[DFT (r2SCAN)] orthorhombic Au1 K1 Sb1 (Cmcm), metal: K, role: anode: average voltage vs. K down to 0.05 V = 0.40 V, specific capacity Q for K at potentials ≥ 0.05 V = 275 mAh/g, ΔV/V (K half-cell, discharged to 0.05 V) = 174 %